DFT results

With PBEsol on HSE06 bands + spin-orbit coupling, we obtain for SrZnSi2N4 (I-4) a direction-averaged μ_e at 300 K of 99.91 cm²/(V s), a μ_n (⊥ c, T = 300 K) of 102.8 cm²/(V s) and a mobility of electrons parallel to the c axis at T = 300 K of 94.25 cm²/(V s).
Calculations on wurtzite BP (P6_3mc) (-1.6% [11-20] uniaxial strain) with PBEsol on HSE06 bands + spin-orbit coupling (remark: doubtful) yield a direction-averaged μ_e at 300 K of 3643 cm²/(V s), an electron mobility μ_e in the loading direction at T = 300 K of 2918 cm²/(V s), an average μ_e perpendicular to the stress direction at T = 300 K of 4006 cm²/(V s), a direction-averaged hole drift mobility at 300 K of 3376 cm²/(V s) and a 300 K mobility of holes averaged over directions perpendicular to the stress of 2198 cm²/(V s). In experiments on unstrained BP (adamantine, F-43m), the hole mobility is 500 cm²/(V s) (300 K, Hall mobility). In experiments on unstrained BP (zincblende, F-43m), the electron mobility is 40 cm²/(V s) (300 K, approximate).